Computed values

When the (105) surface of SmRh2Ge2 (space group I4/mmm) is calculated with DFT (r2SCAN), the work function is 3.92 eV.
When a (11-20)-oriented WC-type ZrTe surface is calculated with DFT (r2SCAN), the work function is 3.65 eV.
When a (041)-oriented SmAu4Si2 surface (space group Cmmm) is calculated with DFT (r2SCAN), the work function is 4.39 eV.
We ran DFT (r2SCAN) on a (11-20)-oriented Ta2IrPtGaGe surface (space group R3m) and found that its work function is 4.48 eV.